DFT results

formula	symmetry	theory	result
ScMn4P2	No. 136	DFT (r2SCAN)	principal component of the electric field gradient at the scandium site -0.62 ×10²¹ V/m²; electric field gradient asymmetry η at the scandium nucleus 0.02; Sc NQCC (absolute value) 3.31 MHz; highest-frequency Sc NQR line 0.709 MHz; principal component of the electric field gradient at the manganese site -3.67 ×10²¹ V/m²; electric field gradient asymmetry η at the manganese nucleus 0.19
HfCoCu	No. 63	DFT (r2SCAN)	principal component of the electric field gradient at the hafnium site 11.0 ×10²¹ V/m²; electric field gradient asymmetry η at the hafnium nucleus 0.07; Hf NQCC (absolute value) 898 MHz; highest-frequency Hf NQR line 192 MHz; principal component of the electric field gradient at the cobalt site -1.15 ×10²¹ V/m²; electric field gradient asymmetry η at the cobalt nucleus 0.65
YMgSi3	No. 63	DFT (r2SCAN)	principal component of the electric field gradient at the magnesium site -0.21 ×10²¹ V/m²; electric field gradient asymmetry η at the magnesium nucleus 0.62; Mg NQCC (absolute value) 1.03 MHz; highest-frequency Mg NQR line 0.289 MHz; principal component of the electric field gradient at the yttrium site 4.79 ×10²¹ V/m²; electric field gradient asymmetry η at the yttrium nucleus 0.45
RbYb(SO4)2	No. 13	DFT (r2SCAN)	principal component of the electric field gradient at the rubidium site 2.79 ×10²¹ V/m²; electric field gradient asymmetry η at the rubidium nucleus 0.72; Rb NQCC (absolute value) 9.01 MHz; highest-frequency Rb NQR line 4.88 MHz; principal component of the electric field gradient at the sulfur site -2.85 ×10²¹ V/m²; electric field gradient asymmetry η at the sulfur nucleus 0.92
PdPt3Ga2	No. 26	DFT (r2SCAN)	principal component of the electric field gradient at the palladium site -4.34 ×10²¹ V/m²; electric field gradient asymmetry η at the palladium nucleus 0.45; Pd NQCC (absolute value) 69.3 MHz; highest-frequency Pd NQR line 20.1 MHz
C12H9ClMnN8	P-1	r²SCAN+rVV10	principal component of the electric field gradient at the manganese site 2.29 ×10²¹ V/m²; electric field gradient asymmetry η at the manganese nucleus 0.69; Mn NQCC (absolute value) 18.3 MHz; highest-frequency Mn NQR line 5.09 MHz; principal component of the electric field gradient at the chlorine site 34.7 ×10²¹ V/m²; electric field gradient asymmetry η at the chlorine nucleus 0.14
Ca2Cu3Ga	No. 194	DFT (r2SCAN)	principal component of the electric field gradient at the calcium site 0.38 ×10²¹ V/m²; electric field gradient asymmetry η at the calcium nucleus 0.00; Ca NQCC (absolute value) 0.378 MHz; highest-frequency Ca NQR line 0.081 MHz; principal component of the electric field gradient at the copper site 2.80 ×10²¹ V/m²; electric field gradient asymmetry η at the copper nucleus 0.94
Na2YScS4	No. 10	DFT (r2SCAN)	principal component of the electric field gradient at the yttrium site 1.83 ×10²¹ V/m²; electric field gradient asymmetry η at the yttrium nucleus 0.57; principal component of the electric field gradient at the scandium site 0.54 ×10²¹ V/m²; electric field gradient asymmetry η at the scandium nucleus 0.19; Sc NQCC (absolute value) 2.88 MHz; highest-frequency Sc NQR line 0.616 MHz
LaMnInSe3	Cmcm	r²SCAN+rVV10	principal component of the electric field gradient at the lanthanum site 7.30 ×10²¹ V/m²; electric field gradient asymmetry η at the lanthanum nucleus 0.18; La NQCC (absolute value) 36.4 MHz; highest-frequency La NQR line 7.77 MHz; principal component of the electric field gradient at the manganese site -3.20 ×10²¹ V/m²; electric field gradient asymmetry η at the manganese nucleus 0.46
Lu3Rh9Sn3Si2	No. 189	DFT (r2SCAN)	principal component of the electric field gradient at the lutetium site -2.23 ×10²¹ V/m²; electric field gradient asymmetry η at the lutetium nucleus 0.99; Lu NQCC (absolute value) 188 MHz; highest-frequency Lu NQR line 36.1 MHz; principal component of the electric field gradient at the tin site 3.26 ×10²¹ V/m²; electric field gradient asymmetry η at the tin nucleus 0.93
La4Rh3Ge	No. 25	DFT (r2SCAN)	principal component of the electric field gradient at the germanium site -5.23 ×10²¹ V/m²; electric field gradient asymmetry η at the germanium nucleus 0.21; Ge NQCC (absolute value) 24.8 MHz; highest-frequency Ge NQR line 4.11 MHz
Sc8Al	I4/mmm	DFT (r2SCAN)	principal component of the electric field gradient at the aluminum site -0.93 ×10²¹ V/m²; electric field gradient asymmetry η at the aluminum nucleus 0.00; Al NQCC (absolute value) 3.29 MHz; highest-frequency Al NQR line 0.987 MHz
Pd4SbTe	No. 36	DFT (r2SCAN)	principal component of the electric field gradient at the antimony site 14.6 ×10²¹ V/m²; electric field gradient asymmetry η at the antimony nucleus 0.14; Sb NQCC (absolute value) 192 MHz; highest-frequency Sb NQR line 57.3 MHz; principal component of the electric field gradient at the tellurium site -12.4 ×10²¹ V/m²; electric field gradient asymmetry η at the tellurium nucleus 0.74
CsLuZnTe2Se	Cmcm	r²SCAN+rVV10	principal component of the electric field gradient at the tellurium site 20.1 ×10²¹ V/m²; electric field gradient asymmetry η at the tellurium nucleus 0.08; principal component of the electric field gradient at the selenium site 11.9 ×10²¹ V/m²; electric field gradient asymmetry η at the selenium nucleus 0.08
orthorhombic Li2NiO2	-	r²SCAN+U	principal component of the electric field gradient at the lithium site -0.24 ×10²¹ V/m²; electric field gradient asymmetry η at the lithium nucleus 0.29; Li NQCC (absolute value) 0.228 MHz; highest-frequency Li NQR line 0.115 MHz; principal component of the electric field gradient at the nickel site -21.7 ×10²¹ V/m²; electric field gradient asymmetry η at the nickel nucleus 0.04
GdBiO4	No. 14	DFT (r2SCAN)	principal component of the electric field gradient at the gadolinium site 10.6 ×10²¹ V/m²; electric field gradient asymmetry η at the gadolinium nucleus 0.65; Gd NQCC (absolute value) 327 MHz; highest-frequency Gd NQR line 175 MHz; principal component of the electric field gradient at the bismuth site 11.9 ×10²¹ V/m²; electric field gradient asymmetry η at the bismuth nucleus 0.45
YNi2Al2	No. 139	DFT (r2SCAN)	principal component of the electric field gradient at the yttrium site 2.63 ×10²¹ V/m²; electric field gradient asymmetry η at the yttrium nucleus 0.00
Sr2Pt3AgSb4	No. 115	DFT (r2SCAN)	principal component of the electric field gradient at the strontium site 1.23 ×10²¹ V/m²; electric field gradient asymmetry η at the strontium nucleus 0.93; Sr NQCC (absolute value) 9.10 MHz; highest-frequency Sr NQR line 1.40 MHz; principal component of the electric field gradient at the silver site -2.11 ×10²¹ V/m²; electric field gradient asymmetry η at the silver nucleus 0.00
La2CoGaSb	P4/mmm	r²SCAN+rVV10	principal component of the electric field gradient at the lanthanum site 13.8 ×10²¹ V/m²; electric field gradient asymmetry η at the lanthanum nucleus 0.58; La NQCC (absolute value) 68.5 MHz; highest-frequency La NQR line 14.2 MHz; principal component of the electric field gradient at the cobalt site -15.0 ×10²¹ V/m²; electric field gradient asymmetry η at the cobalt nucleus 0.00
Mg4Rh2GaAl	No. 187	DFT (r2SCAN)	principal component of the electric field gradient at the gallium site 13.7 ×10²¹ V/m²; electric field gradient asymmetry η at the gallium nucleus 0.00; Ga NQCC (absolute value) 56.7 MHz; highest-frequency Ga NQR line 28.3 MHz; principal component of the electric field gradient at the aluminum site 4.61 ×10²¹ V/m²; electric field gradient asymmetry η at the aluminum nucleus 0.00
ScPd3	No. 194	DFT (r2SCAN)	principal component of the electric field gradient at the scandium site -0.47 ×10²¹ V/m²; electric field gradient asymmetry η at the scandium nucleus 0.00; Sc NQCC (absolute value) 2.50 MHz; highest-frequency Sc NQR line 0.536 MHz; principal component of the electric field gradient at the palladium site -4.97 ×10²¹ V/m²; electric field gradient asymmetry η at the palladium nucleus 0.34
Ti3Ag2In3	No. 71	DFT (r2SCAN)	principal component of the electric field gradient at the silver site 0.67 ×10²¹ V/m²; electric field gradient asymmetry η at the silver nucleus 0.29
LaFeNi4	No. 187	DFT (r2SCAN)	principal component of the electric field gradient at the lanthanum site 4.46 ×10²¹ V/m²; electric field gradient asymmetry η at the lanthanum nucleus 0.00; La NQCC (absolute value) 22.2 MHz; highest-frequency La NQR line 4.76 MHz; principal component of the electric field gradient at the iron site -9.85 ×10²¹ V/m²; electric field gradient asymmetry η at the iron nucleus 0.00
RhSBr	No. 216	DFT (r2SCAN)	principal component of the electric field gradient at the bromine site -10.9 ×10²¹ V/m²; electric field gradient asymmetry η at the bromine nucleus 0.00; Br NQCC (absolute value) 81.6 MHz; highest-frequency Br NQR line 40.8 MHz